Computed values

crystal  space group  case  functional  theoretical E$_{LUMO}$ − E$_{HOMO}$ [eV]
AgGaTe$_2$  I-42d  Lu dopant on an Ag site, 1 in 8  LDA  0.000